[rev-vdW-DF2] the reaction MoHO2Cl* → MoO2Cl* + H* on Mo(110) (remark: the barrier may be too low, as DFT didn't follow the whole path): d(Mo–H) at the transition state for the bond being cleaved = 2.32 Å, TS imaginary mode frequency with a frozen slab (absolute value) = 359 cm⁻¹, transition-state net Bader charge of the adsorbate = -2.40 e, zero-point vibrational energy correction to the forward reaction barrier = -0.06 eV
[rev-vdW-DF2] surface reaction MoH2_ads + H_ads → MoH_ads + H2_ads on Si-terminated Mo3Si(110): d(Mo–H) at the transition state for the bond being cleaved = 2.25 Å, forming H–H bond length in the transition state = 1.15 Å, TS imaginary mode frequency with a frozen slab (absolute value) = 791 cm⁻¹, transition-state net Bader charge of the adsorbate = -0.39 e, zero-point vibrational energy correction to the forward reaction barrier = -0.07 eV